r2SCAN+rVV10 run on ScSb₃S₆ (P2₁/m), Sb-121 Mossbauer data finished: mean isomer shift against InSb = -5.50 mm/s
r2SCAN+rVV10 run on Cs2SiSe4 (C2/m) finished: distance to the next valence band = 0.05 eV
r2SCAN + SOC run on C10H14B2Cl4N2O4Pt (P-1) finished: valence spin splitting = 0.00 meV, valence spin splitting coefficient α = 0.00 eV Å, conduction spin splitting = 0.00 meV, conduction spin splitting coefficient α = 0.00 eV Å
r²SCAN run on BaCa2Mg2Sn2 (R-3m), 119Sn Mössbauer spectrum finished: isomer shift against CaSnO3 or SnO2 (Sn) = 1.80 mm/s, quadrupole splitting (Sn) = 0.41 mm/s, field gradient Vzz (Sn) = -4.93 ×10²¹ V/m², field gradient's asymmetry (Sn) = 0.00
r2SCAN+U run on Na₂CoPd₂O₆ (C2/m) finished: energy above hull = 0.0 meV/atom, density = 5.32 g/cm³
r²SCAN run on Ti₂MoMn₃ (P4/mmm) finished: colour CIELAB (L*) = 81, colour CIELAB (a*) = -1, colour CIELAB (b*) = -3, colour CIELAB (C*) = 3
r²SCAN run on LaPdPt2 (P4/mmm) finished: nearest neighbours (La–Pd) = 2.94 Å, nearest neighbours (Pt–Pt) = 2.94 Å
r2SCAN+rVV10 run on Tl₂CdBr₄ (Pbam) finished: mean Bader charge (Tl) = 0.68 e, mean Bader charge (Cd) = 1.09 e, mean Bader charge (Br) = -0.61 e